| Crystal | Space group | Case | Method | Remark | Result |
|---|---|---|---|---|---|
| P replacing In near the interface of Al<sub>2</sub>O<sub>3</sub> on In-terminated InP(001) | - | 0.4 Å into the InP from interface 1, the upper cation-terminated (001) face of InP against Al2O3, at a site bonded to 3 O + 2 P | r²SCAN | one site in one model; includes a wider rearrangement of the stack; a charge may be bound only by the small cell; the same calculation in HSE06 missed its lab check | transition level above valence band of InP (+2/0) 0.64 eV |
| the gas-phase reaction Ga(Me-amd)3 + H2O → Ga(OH)(Me-amd)2 + HMe-amd | - | Me-amd: N,N'-dimethylacetamidinato | transition-state theory on ωB97M-V//PBE0-D3(BJ) | not checked against measurements; the saddle lies below the separated products; the reactants first form a complex; the barrier from the reactants' complex may be much higher | log10 of the rate per molecule in s⁻¹ under 100 Pa of the co-reactant (200 °C) 5.6; log10 of the rate per molecule in s⁻¹ under 100 Pa of the co-reactant (300 °C) 4.8; log10 of the rate per molecule in s⁻¹ under 100 Pa of the co-reactant (400 °C) 4.3 |
| wurtzite ZnO alloyed with Na and Sc at 8.33% and 8.33% of the cation sites, respectively | - | stress-free, one quasi-random Zn40Na4Sc4O48 cell | r2SCAN+rVV10 | - | effective coordination number of Zn 3.9; mean bond length of Zn 1.967 Å; effective coordination number of Na 3.9; mean bond length of Na 2.209 Å; effective coordination number of Sc 4.1; mean bond length of Sc 2.003 Å |
| amorphous oxide of Ga and Zn in the atomic ratio 1:1 | - | Zn atom (bonded to 4 O at 1.95 to 2.03 Å), defect-free, quenched sample 5 | LAK on r2SCAN geometries | such values missed their lab check; a learned potential made the glass | quadrupole coupling C_Q of ⁶⁷Zn 20.9 MHz |
| SiGe (F-43m) at a substitutional O doping level of 7.3×10²⁰ cm⁻³ (Ge-site dopant fraction x = 3.12%) | - | ordered alloy, periodic array of neutral dopants, at the undoped r2SCAN lattice, site symmetry mm2, no spin-orbit coupling | r²SCAN | not checked against measurements | shift on doping of the lowest level into which the valence band edge splits -0.242 eV; spectral weight of the lowest level into which the valence band edge splits 18 %; shift on doping of the second-lowest level into which the valence band edge splits -0.171 eV; spectral weight of the second-lowest level into which the valence band edge splits 28 %; shift on doping of the third-lowest level into which the valence band edge splits 0.017 eV; spectral weight of the third-lowest level into which the valence band edge splits 30 % |
| HCHO* decomposition to CH<sub>2</sub>* and O* on the (0001) face of ruthenium carrying 2.5 acetylacetonate groups per square nanometer | - | 1.59 nm² cell, acac: acetylacetonate | harmonic transition-state theory on RPBE//rev-vdW-DF2 | the barrier may be too high, as the path starts above the reactants' lowest state | log10 of the forward rate constant in s⁻¹ (200 °C) 4.0; log10 of the forward rate constant in s⁻¹ (300 °C) 5.6; log10 of the forward rate constant in s⁻¹ (400 °C) 6.8; log10 of the backward rate constant in s⁻¹ (300 °C, per site at unit coverages) -4.1 |
| adsorbed CH<sub>3</sub>CCHC(CH<sub>2</sub>)O → adsorbed CH<sub>3</sub>CCHCCH<sub>2</sub> + adsorbed O on θ-CuAl<sub>2</sub>(101) with Al/Cu termination | - | - | harmonic transition-state theory on rev-vdW-DF2 | this method missed its lab check on barriers | log10 of the forward rate constant in s⁻¹ (200 °C) 8.9; log10 of the forward rate constant in s⁻¹ (300 °C) 9.6; log10 of the forward rate constant in s⁻¹ (400 °C) 10.2; log10 of the backward rate constant in s⁻¹ (300 °C, per site at unit coverages) 0.9 |
| Ni<sub>2</sub>Si | Pnma | Ru impurity, rich limits set by the pure elements or spontaneous vacancies, ignoring other compounds | r²SCAN | this method missed its lab check | equilibrium activation energy of diffusion by Ni vacancies, from its most stable site (Ni-rich) 2.51 eV; equilibrium activation energy of diffusion by Ni vacancies, from its most stable site (Si-rich) 1.72 eV |
| reaction Al(hfac)(CH3)2* → Al(hfac)(CH3)* + CH3* on Rh(100) | - | hfac: hexafluoroacetylacetonate | rev-vdW-DF2 | this method puts whole depositions too far uphill | reaction energy (each species adsorbed separately) -0.66 eV |
| gas-phase formation of Sc(CH<sub>3</sub>O)<sub>2</sub>Cl and HCl from Sc(CH<sub>3</sub>O)Cl<sub>2</sub> and CH<sub>3</sub>OH by protonolysis | - | - | ωB97M-V//ωB97X-D3(BJ) | this method missed its lab check on transition metals' reaction enthalpies | reaction enthalpy at 298 K 28.4 kJ/mol; Gibbs energy of reaction at 100 °C and 1 bar 32.7 kJ/mol; Gibbs energy of reaction at 200 °C and 1 bar 34.3 kJ/mol; Gibbs energy of reaction at 300 °C and 1 bar 35.9 kJ/mol; Gibbs energy of reaction at 400 °C and 1 bar 37.4 kJ/mol |
| Ge(100)-(2×1), with one SH and one H on each dimer, and every SH on the same side of the row | - | band of the antisymmetric Hf-N stretch of N bonded to two C and Hf (mixed with the rock of CH3 bonded to N; symmetric N-C stretch of CH3 bonded to N; one mode per cell) at the reacting site after the step S-H* + Hf(NMe2)4 → S-Hf(NMe2)3* + HNMe2, 1.3 nm² cell | GGA-PBEsol | not checked against measurements; the product may have lower forms; rough, from few k-points | infrared intensity (per cell, summed over both in-plane directions) 32 km/mol |
| Mo | Im-3m | adsorbed atomic Si on the (110) surface, unreconstructed, with the step along [1-11], on the vicinal (5 4 -1) surface with terraces 11.5 Å wide, one Si per 8.1 Å of step | r2SCAN+rVV10 on rescaled PBEsol geometries | this method missed its lab check | binding energy to the step (from its best terrace site to its best step site, positive if it gathers at steps) 0.79 eV; change in the step energy per length (on moving the Si from the terrace to the step) -97 meV/Å; log10 of the ratio of its best step site's occupancy to its best terrace site's (dilute Boltzmann estimate at 25 °C) 13.4; log10 of the ratio of its best step site's occupancy to its best terrace site's (dilute Boltzmann estimate at 200 °C) 8.4; log10 of the ratio of its best step site's occupancy to its best terrace site's (dilute Boltzmann estimate at 400 °C) 5.9 |